Simulation summary

At the rev-vdW-DF2 level, MoO2Cl adsorbed on Mo(110) with an Si precoverage of 16.9 nm⁻² (1.12 nm² cell) (remark: this method missed its lab check on clean surfaces) shows an E_ads (negative if bound) of -3.75 eV.
At the hybrid DFT (HSE06) level, LuPt2Si2 (space group I4/mmm) (remark: not checked against measurements; the lattice has imaginary phonons at 295 K in one or more functionals) shows a ρ₀λ product along a (constant mean free path approximation) of 13.0 ×10⁻¹⁶ Ω m², a (ρ₀λ)_c, constant mean free path of 9.00 ×10⁻¹⁶ Ω m² and a ρλ averaged over directions at constant λ of 11.3 ×10⁻¹⁶ Ω m².
At the PBE0-D3(BJ)//ωB97X-D3(BJ) level, the gas-phase EI fragmentation pathway AlH2Br + e⁻ → AlH2 + Br⁺ + 2e⁻ (remark: not checked against measurements) shows a thermochemical reaction threshold ΔE(0 K) of 16.08 eV.
According to RPBE//r2SCAN+rVV10, the etch step HCl(g) → Cl (on 2 Cu) + H (on 3 Cu) (HCl breaking its H-Cl bond) on bare Cu(110) (1.08 nm² cell) (remark: not checked against measurements) has an adsorption energy E_ads prior to reaction, with negative values for exothermic adsorption of 0.13 eV and a reaction energy relative to the separated reactants of -0.97 eV.
At the ωB97M-V//ωB97X-D3(BJ) level, the IrCl⁻ + OH dissociation channel of gas-phase IrCl(OH)⁻ (remark: not checked against measurements; a ground state's spin is unsure) shows a fragmentation energy at 0 K of 4.48 eV.
At the hybrid DFT (HSE06) level, Re on Zr's site in monoclinic ZrO2 (space group P21/c) (net spin 3 μB at charge 0 and 2 μB at charge -1) (remark: such values missed their lab check) shows an E(q = 0, Req of q = -1) − E(q = 0, Req of q = 0) of 0.81 eV, a mean number of phonons emitted (Huang–Rhys factor) on relaxing in charge state 0 from the charge -1 geometry of 14, an effective harmonic phonon energy of the q = 0 potential energy curve in the 0/-1 configuration coordinate diagram of 52 meV, an E(q = -1, Req of q = 0) − E(q = -1, Req of q = -1) of 0.73 eV, a mean number of phonons emitted (Huang–Rhys factor) on relaxing in charge state -1 from the charge 0 geometry of 13 and an effective harmonic phonon energy of the q = -1 potential energy curve in the 0/-1 configuration coordinate diagram of 48 meV.
At the HSE06 on r2SCAN geometries level, an O atom (bonded to 2 Ga and 1 Zn; 3.07 Å from the defect) at an O vacancy (charge +2; the missing O was bonded to 2 In and 2 Zn; nearest metals Zn at 2.2 Å, In at 2.4 Å, In at 2.4 Å, Ga at 3.0 Å and Zn at 3.5 Å) in amorphous-phase InGaZnO4 (remark: such values missed their lab check; a learned potential made the glass; includes a lasting rearrangement of the glass) shows an electric quadrupole coupling constant C_Q of the O-17 nucleus of 4.66 MHz.
At the scalar-relativistic CCSD(T) level, a two-atom system of uncharged I and Cs in free space (lowest electronic state found, classical scattering by the repulsive part of the potential, by centre-of-mass energy) (remark: not checked against measurements) shows a cross section for momentum transfer at an energy of 100 eV of 6.83 Å² and a cross section for momentum transfer at an energy of 300 eV of 4.11 Å².